Computed values

ordered Sc₁.₅Al₀.₅N [P6₃/mmc, no. 194] (element: Al, at: M) was studied in r²SCAN, harmonic, where its square root of the one-axis MSD of aluminum atoms at 0 K calculated with the r²SCAN functional equals 0.0637 Å and its square root of the one-axis MSD of aluminum atoms at 298 K calculated with the r²SCAN functional equals 0.115 Å.